Formula; Space group; Case; Theory; Remark; Result
Sn2As2Te5; P-3m1; P substituting for As, 7.14% P; r2SCAN+rVV10; -; mean distance from the doped site to its 6 nearest neighbours 2.900 Å
rhombohedral scandium indium aluminum nitride (Sc₄InAl₂N₇); No. 166; zinc dopant on an aluminum site, 25% Zn-doped; r2SCAN; doubtful: the result may have an error that comes from the set-up or the analysis; mean distance from the doped site to its 6 nearest neighbours 2.341 Å
TaSe2; P-6m2; V substituting for Ta (site 1 of 3), 1 in 12; r2SCAN+D3(BJ); -; mean distance from the doped site to its 6 nearest neighbours 2.559 Å
monoclinic hafnium zirconium nitride (Hf₂Zr₂N₃); No. 8; sulfur dopant on a nitrogen site (site 3 of 6), site fraction 1/18; PBEsol; -; "mean distance from the doped site to its 6 nearest neighbours 2.464 Å; change in volume per atom 2.111 %"
rocksalt zinc monoxide; No. 225; iron dopant on a zinc site, site fraction 1/16; r2SCAN; doubtful: the run may have ended in a false, metastable or unconverged electronic or spin state; mean distance from the doped site to its 6 nearest neighbours 2.121 Å
triclinic Pb₇S₂Se₂Te₃; No. 2; aluminum dopant on a lead site (next to 2 S and 4 Se), site fraction 1/14; r2SCAN; -; "mean distance from the doped site to its 6 nearest neighbours 2.860 Å; change in volume per atom 0.437 %"
rhombohedral lithium strontium iridium oxide (LiSr₃IrO₆); No. 167; cobalt dopant on an iridium site, site fraction 1/4; r2SCAN; doubtful: the run may have ended in a false, metastable or unconverged electronic or spin state; mean distance from the doped site to its 6 nearest neighbours 1.940 Å
Tl2InBiBr6; R3; Zn substituting for Tl (site 2 of 2), 1 in 8; r2SCAN; -; "mean distance from the doped site to its 6 nearest neighbours 3.330 Å; change in volume per atom -1.123 %"
trigonal vanadium tungsten chromium nitride (VW₄CrN₆); No. 156; indium dopant on a chromium site, site fraction 1/4; PBEsol; doubtful: the cells may differ in a second way, such as a distortion that only some of them made, so their differences needn't come from the stated change; mean distance from the doped site to its 6 nearest neighbours 2.275 Å
Bi2MoO6; P42/mnm; Sb substituting for Bi, 1 in 8; r2SCAN; doubtful: the cell's symmetry or starting geometry may have kept it from a lower structure; mean distance from the doped site to its 6 nearest neighbours 2.358 Å
cubic cesium potassium vanadium chloride (Cs₂KVCl₆); No. 225; hafnium dopant on a vanadium site, site fraction 1/4; PBEsol; -; "mean distance from the doped site to its 6 nearest neighbours 2.433 Å; change in volume per atom 2.378 %"
cubic trilithium niobate; No. 217; lead dopant on a lithium site, site fraction 1/12; r2SCAN; -; "mean distance from the doped site to its 6 nearest neighbours 2.439 Å; change in volume per atom 11.58 %"
hexagonal cobalt niobium sulfide (CoNb₃S₆); No. 182; tin dopant on a niobium site (site 1 of 2), site fraction 1/12; r2SCAN; -; "mean distance from the doped site to its 6 nearest neighbours 2.624 Å; change in volume per atom 1.909 %"
cubic perovskite rubidium nickel trifluoride; -; iron dopant on a nickel site, site fraction 1/6; r2SCAN; doubtful: the run may have ended in a false, metastable or unconverged electronic or spin state; mean distance from the doped site to its 6 nearest neighbours 2.068 Å
Mn4Al13Si4; I-4m2; Cu substituting for Mn, 1 in 8; r2SCAN; doubtful; mean distance from the doped site to its 6 nearest neighbours 2.432 Å
orthorhombic calcium titanium oxide (CaTi₂O₄); No. 63; phosphorus dopant on a titanium site, 25% P-doped; r2SCAN; -; "mean distance from the doped site to its 6 nearest neighbours 2.497 Å; change in volume per atom 10.29 %"